When the (111) surface of Ni5Si3 [Amm2] (no spin) is calculated with r2SCAN meta-GGA, the surface energy σ is 1.23 J/m2. When nickel(II) telluride (NiTe) [R-3m, no. 166] is calculated with r2SCAN meta-GGA, the net magnetic moment μ is 0.00 μB per atom. When Fe3Rh2 [R-3m] is calculated with G0W0 from PBEsol, the PBEsol+G0W0 quasiparticle lifetime of electrons 2 eV above the Fermi level is 2.2 fs, the electron IMFP at 2 eV from PBEsol-based G0W0 is 1.0 nm, the electron IMFP at 5 eV from PBEsol-based G0W0 is 1.2 nm, the PBEsol+G0W0 quasiparticle lifetime of holes 2 eV below the Fermi level is 3.6 fs, the hot-hole inelastic scattering length at 2 eV by G0W0 starting from PBEsol is 0.7 nm and the ratio of majority-spin to minority-spin electron inelastic mean free paths at 2 eV (G0W0 on PBEsol) is 19.8. We ran r2SCAN meta-GGA on ScCdCuTl2Te4 [P3m1, no. 156] and found that its formation energy per atom is -0.65 eV atom⁻¹.